First-principles data

Formula  Symmetry  Theory  N(EF) including spin-orbit coupling [per eV per atom]
AuBa3As  C2/m, monoclinic  r2SCAN+rVV10  0.52
ZnAu4Cu5  C2/m, monoclinic  r²SCAN  0.30